Computed values

We ran DFT (PBEsol) on ordered ZrAuAl0.25Ga0.75 in #215 (ε_[001] = +2%, uniaxial) and found that its mean atomic volume is 20.3 Å^3/atom.
When La2Co2Pb in R-3m is calculated with DFT (r2SCAN), the mean atomic volume is 30.0 Å^3/atom.